Calculated properties

## ZB indium phosphide, Cl incorporated on the P sublattice (ClP), in its lowest form at each charge
DD-r²SCAN results
charge-state +2 relaxation volume, Fermi level pinned to the valence band edge: 15.0 Å3
relaxation volume in charge state +2 with the Fermi level at the conduction band minimum: 43.1 Å3
strain derivative of the defect formation energy, dE_f/dε, for biaxial tension in the (001) plane, q = +2, E_F at the VBM: -60 meV/%
rate of change of formation energy with axial tensile strain, stress applied along [110] only, charge +2, electron chemical potential at the valence band maximum: -30 meV/%

## baddeleyite-type hafnia, Ag incorporated on the Hf sublattice (AgHf), in its lowest form at each charge
r2SCAN results
remark: not checked against measurements
charge-state -3 relaxation volume, Fermi level pinned to the valence band edge: 13.5 Å3
relaxation volume in charge state -3 with the Fermi level at the conduction band minimum: 10.9 Å3
strain derivative of the defect formation energy, dE_f/dε, for biaxial tension in the (001) plane, q = -3, E_F at the VBM: -299 meV/%
rate of change of formation energy with axial tensile strain, stress applied along [100] only, charge -3, electron chemical potential at the valence band maximum: -179 meV/%

## wurtzite gallium nitride, F incorporated on the N sublattice adjacent to a N vacancy (FN–VN), in the lowest form on its migration path
PBEsol results
remark: the pair may not be bound; a rival form or path lies close; not checked against measurements
charge-state +3 relaxation volume, Fermi level pinned to the valence band edge: 7.6 Å3
relaxation volume in charge state +3 with the Fermi level at the conduction band minimum: 24.4 Å3

## palladium silicide (space group P-62m), native Si interstitial (Si_i), Si-Si dumbbell on Si's site, oriented about ⟨001⟩
r2SCAN results
remark: the crystal distorts easily, so it may depend on the cell; may depend on the cell's size
defect relaxation volume (108-site supercell): 15.3 Å3
Q_Bader(Si_i): 0.84 e